Simulation summary

At the r²SCAN level, Co2Pt2CuRu2 [Pm] shows a net magnetization of 0.64 μ_B/atom.
According to DFT-LDA, BaSCl [C2/m] has a min. optical phonon freq. at Γ (imag. as negative) of 47.88 1/cm.
According to RS-DDH, TlScF6 [R-3] has a calculated smallest valence-to-conduction band gap at the same k-point of 8.207 eV.
According to WC, Co3CuAl4 [P4/mmm] has a density of states within about 0.2 eV of the Fermi energy of 0.390 states/eV per atom.
At the vdW-DF level, a sheet of InSbSiTe4 (on the lattice of InSbGeTe4) (remark: doubtful) shows an E_vac − E_CBM of 4.23 eV.
At the DFT-LDA level, MnCoPd2 [C2/m] shows a net magnetization of 1.44 μ_B/atom.
At the r²SCAN level, Ca2MnS3 [P-3m1] (remark: not the ground state) shows a volume of 21.2 A^3/atom.
At the r²SCAN+D3(BJ) level, CdAl2SnO6 [P-3m1] ((0001) in-plane biaxial strain of +2%) shows a volume of 11.3 A^3/atom.